compound  space group  case  theory  remark  result
CuIn3La3Pt2(10-10)  P-62m, #189  13.3 Å thick layer  AM05  -  DOS within ~0.2 eV of EF 0.730 states/eV per atom
Co4Ga3Ta  I4/mmm, #139  -  r²SCAN  -  unit-cell parameter a 4.112 Å; c 11.63 Å; crystallographic density Dx 10.57 g cm⁻³; mean NN distance 2.507 Å; separation of the closest pair of atoms 2.497 Å
CoFeSi  Pnma, #62  Ir_{Co} defect, doped with 25% iridium  r²SCAN  -  DOS within ~0.4 eV of EF 0.582 states/eV per atom; electron spin polarization in an energy window around EF -40.61 %; total spin moment per cell 12.21 Bohr magnetons; maximum spin magnetic moment on a single atom 2.807 Bohr magnetons
SeSnTeZn  Cm, #8  V_{Zn}^{0} defect, 36-atom supercell, elemental reference states  vdW-DF3-opt2  doubtful: it includes the strain energy of another functional's geometry  defect formation energy 1.15 eV
Ge3Si  P21/m, #11  V_{Ge}^{0} defect (site 3 of 3), 32-atom supercell, Ge-rich conditions  PBEsol  -  defect formation energy 2.16 eV
D019 Fe3Ge  -  Ru_{Ge} defect, 1 out of 6  r²SCAN  -  DOS within ~0.4 eV of EF 0.679 states/eV per atom; electron spin polarization in an energy window around EF -34.69 %; total spin moment per cell 47.64 Bohr magnetons; maximum spin magnetic moment on a single atom 2.736 Bohr magnetons
Au4Ti  I4/m, #87  -  r2SCAN+SOC  -  computed energy band gap 0.00 eV
I2S2Zr  P-1, #2  V_{S}^{0} defect (site 1 of 2), 30-atom host supercell  r2SCAN+D3(BJ)  -  displacement d_max of the most displaced host atom 1.056 Å
Cd4Zn4S5Te3  P3m1  Br substituting for S (site 5 of 5), 1 in 15  r²SCAN  -  substitutional energy 0.88 eV
Ag2CoCuSn4  P2/m, #10  Co_{Sn}^{0} defect (6-fold site), 32-atom host supercell  LDA  -  DOS within ~0.4 eV of EF 0.675 states/eV per atom; total spin moment per cell 0.000 Bohr magnetons; maximum spin magnetic moment on a single atom 0.000 Bohr magnetons
Ca2CuPd2(100)  Immm, #71  8.5 Å thick layer  PBEsol  -  DOS within ~0.2 eV of EF 0.327 states/eV per atom
La4Pd3Rh  Cm, #8  -  PBEsol  -  polycrystalline longitudinal elastic wave velocity vl 3.502 km s⁻¹; vt (polycrystal) 1.550 km s⁻¹; Debye temperature from elastic constants 180.6 K